Computed values

Task: estimate the TASK on r2SCAN geometries result for Be-doped 4H-SiC (P6₃mc, 1.56% of C sites substituted, 7.6×10²⁰ cm⁻³) (periodic array of neutral dopants, site beside 4 Si (quasi-cubic), at the undoped r2SCAN lattice, site symmetry 3m, no spin-orbit coupling) (remark: not checked against measurements; another form is close in energy, and other methods may prefer it; the valence band edge is ill-defined).
Answer: theoretical mean energy of the lowest minority-spin impurity band in the gap (above the valence band edge) 0.94 eV, theoretical bottom of the lowest minority-spin impurity band in the gap (above the valence band edge) 0.82 eV, theoretical top of the lowest minority-spin impurity band in the gap (above the valence band edge) 1.09 eV, filling of the lowest minority-spin impurity band in the gap 100 %, share on Be of the lowest minority-spin impurity band in the gap 27 % and share on Be's neighbors of the lowest minority-spin impurity band in the gap 30 %

Task: estimate the DD-r2SCAN result for a substitutional carbon impurity at the aluminum site in wurtzite AlN [P6₃mc, hexagonal] (net spin 1 μB at charge +2 and 0 μB at charge +1) (remark: other motions may carry the capture; one vibration describes it poorly; from an extrapolated curve; such barriers missed their lab check, and real ones can be far lower).
Answer: Marcus capture barrier (electron capture at charge +2) 1.69 eV

Task: estimate the r²SCAN result for (110) cleavage of ZrAl₃ [I4/mmm, tetragonal] (D023 structure, a cut that shares one atomic plane's atoms between the two sides, with Al outermost on both sides) (remark: r2SCAN probably overstates the clean faces' magnetism; this cut was chosen for its relaxed work, and a flat one may break fewer bonds).
Answer: rigid separation energy (at a rigid opening of 0.15 Å) 0.093 J/m², rigid separation energy (at a rigid opening of 0.3 Å) 0.326 J/m², rigid separation energy (at a rigid opening of 0.45 Å) 0.640 J/m², rigid separation energy (at a rigid opening of 0.6 Å) 0.994 J/m², rigid separation energy (at a rigid opening of 0.66 Å) 1.140 J/m² and rigid separation energy (at a rigid opening of 0.8 Å) 1.480 J/m²

Task: estimate the rev-vdW-DF2 result for the band of the Sn-O stretch of OH bonded to Sn (one mode per cell) at the reacting site after the step O-SnMe3* + H2O → O-SnMe2(OH)* + CH4 (earlier: SnMe4 binds at O-H and loses Me as CH4) on InGaZnO₄ (amorphous, surface OH: 6.9 nm⁻²) (1.2 nm² cell) (remark: not checked against measurements; one small patch, and a learned potential made the glass; the product may have lower forms).
Answer: infrared intensity (per cell, field normal to the surface) 0.0 km/mol